First-principles data

GaN(0001), with NH2 on three in four of the top Ga atoms and NH3 on the rest, surface Ga atom (bonded to 4 N; 1.9 Å below the surface's top heavy atom; one of 12 alike)
functional: PBEsol ΔSCF on r2SCAN+rVV10 geometries
remark: its lab check passed, but had no case like this; the slab has an unscreened polarization field; its calibration, in a metal, may not carry over
Ga 2p3/2 binding energy (referenced to the vacuum level, calibrated to one measured line): 1120.71 eV

amorphous InGaZnO4 with 6.9 OH per nm², surface Ga atom (bonded to 3 O, and to C of the adsorbate; 1.1 Å below the adsorbate-free surface's top heavy atom) beside intact adsorbed C2H4, coverage 0.86 per nm²
functional: PBEsol ΔSCF on r2SCAN+rVV10 geometries
remark: its lab check passed, but had no case like this; one small patch, and a learned potential made the glass; the surface is metastable, as it has a lower form; its calibration, in a metal, may not carry over; a bond of the surface opens
Ga 2p3/2 XPS peak position on a binding-energy scale zeroed at the adsorbate-free surface's vacuum level and calibrated with one measured line: 1121.59 eV